Crystal & Symmetry & System & Method & Remark & Result \\
\hline
titanium chromium nitride Ti4CrN5 & I4/mmm & - & MACE-MPA-0 (machine-learned potential) & not the ground state & modulus of rigidity (Hill average) 138.9 GPa; E_Hill 349.8 GPa; single-crystal elastic constant C11 438.4 GPa; single-crystal elastic constant C12 196.1 GPa; single-crystal elastic constant C13 109.8 GPa; single-crystal elastic constant C33 469.1 GPa \\
AgBaSF & P4/nmm & Br incorporated on the S sublattice, 1 out of 8 & DFT (LDA) & - & calculated largest spacing between adjacent energy levels near the Fermi level 1.382 eV; calculated energy separation between the highest filled and lowest empty states 0.000 eV \\
InYGeS4 & P21 & - & DSH & - & calculated largest spacing between adjacent energy levels near the Fermi level 2.854 eV; calculated energy separation between the highest filled and lowest empty states 2.854 eV \\
TaW2Mo & P4/mmm & - & optB88-vdW & - & DOS within ~0.4 eV of EF 0.449 states/eV per atom \\
Ga8TeSe6S & P3m1 & - & HSE06+D3(BJ) & - & calculated largest spacing between adjacent energy levels near the Fermi level 1.266 eV; calculated energy separation between the highest filled and lowest empty states 1.266 eV \\
copper bismuth sulfide CuBiS2 & R-3m & (11-20) facet, 10.4 Å slab & DFT-HSE06 & - & E_vac − E_VBM 5.37 eV \\
hafnium cobalt tin antimonide Hf8Co4SnSb3 & Cm & - & DFT-HSE06 & - & calculated VBM–CBM gap 0.00 eV \\
hexagonal Ta2N & P-31m & Pb incorporated on the Ta sublattice, 1 out of 18 & SevenNet-0 (machine-learned potential) & - & substitution energy E_sub 3.87 eV \\
In3AsSSe2 & Pmn21 & Si incorporated on the As sublattice, 1 out of 4 & PBEsol+D3(BJ) & doubtful: it includes the strain energy of another functional's geometry & substitution energy E_sub 1.20 eV \\
V4MoPt5 intermetallic & P4/mmm & - & DFT-HSE06 & - & DOS within ~0.2 eV of EF 0.474 states/eV per atom \\
iron silicide Fe10Si & C2/m & (100) facet, 14.9 Å slab & MACE-MPA-0 (machine-learned potential) & - & E_surf 2.77 J/m2 \\
Y8TeSeS8 & P-1 & - & BEEF-vdW & doubtful: it includes the strain energy of another functional's geometry & formation energy from the elements -2.00 eV per atom \\